{"compound": "FeNi5Ir2", "space_group": "Pbam", "method": "r2SCAN", "density of states at the Fermi energy [per eV per atom]": 0.91}
{"compound": "YPd3Ge2", "space_group": "C2/m", "method": "r2SCAN", "density of states at the Fermi energy [per eV per atom]": 0.45}
{"compound": "Y2Ir2In", "space_group": "Immm", "method": "r2SCAN", "density of states at the Fermi energy [per eV per atom]": 0.67}
{"compound": "Ca8Rh2Ag", "space_group": "Cm", "method": "r2SCAN", "density of states at the Fermi energy [per eV per atom]": 0.55}
{"compound": "LaMg3Sn2", "space_group": "C2/m", "method": "r2SCAN", "density of states at the Fermi energy [per eV per atom]": 0.46}
{"compound": "LaMgCo2Ge2", "space_group": "P4mm", "method": "r2SCAN", "density of states at the Fermi energy [per eV per atom]": 0.52}
{"compound": "Ta4MoCr", "space_group": "P4/mmm", "method": "r2SCAN", "density of states at the Fermi energy [per eV per atom]": 0.82}
{"compound": "Sc4Rh2CuZn", "space_group": "R-3m", "method": "r2SCAN", "density of states at the Fermi energy [per eV per atom]": 0.61}
{"compound": "Cu14ZnAs", "space_group": "Amm2", "method": "r2SCAN", "density of states at the Fermi energy [per eV per atom]": 0.28}
{"compound": "CoNiCuGe", "space_group": "F-43m", "method": "r2SCAN", "density of states at the Fermi energy [per eV per atom]": 0.32}
{"compound": "YbRh3B2", "space_group": "P6/mmm", "method": "r2SCAN", "density of states at the Fermi energy [per eV per atom]": 0.65}
{"compound": "AuBi2Se", "space_group": "R-3m", "method": "r²SCAN+rVV10", "density of states at the Fermi energy [per eV per atom]": 0.46}